Simulation summary

When a vacancy–Mg defect pair (V_Zn–Mg_Zn) in ZnO (zinc monoxide) (charge 0, spin 1, about C1 symmetry, nucleus: Mg with 4 O at 1.89 to 1.98 Å, part of the defect, 3.33 Å from the atom with the most spin) is calculated with PBEsol on HSE06 geometries, the C_Q(²⁵Mg) is -5.69 MHz and the Voronoi spin population of the atom is 0.000 electrons.
When cubic rocksalt (B1) Zn0.67Mg0.33O doped with germanium on 2.08% of the cation sites, charge-balanced by vacancies on 2.08% of the cation sites (fully relaxed, single Zn30Mg16GeO48 SQS) is calculated with r2SCAN+rVV10, the volume per cation is 18.95 Å3.
We ran r2SCAN-D4//ωB97X-D3(BJ) on the gas-phase ion-pair formation e⁻ + VO(NH2)3 → V(NH2)3⁺ + O⁻ + e⁻ (remark: not checked against measurements) and found that its reaction threshold energy from thermochemistry at 0 K is 11.93 eV.
When H segregated to the Σ75 (3 -4 0)/(2 -11 10) asymmetric grain boundary (52.2°) in fcc Rh (putative ground state, 3.69 solutes/nm²) is calculated with r2SCAN meta-GGA (remark: not checked against measurements), the mean E_seg per solute from the lowest-energy site in bulk Rh, negative if bound is -0.39 eV.